rhombohedral CaAl2HfO6 (R32), at 6 GPa / DFT-PBEsol / volume: 9.6 Å³/atom
monoclinic In3GaTeSe3 (Pm), ε_biax = -1.5% in the (001) plane / PBE+D3(BJ) / volume: 28.9 Å³/atom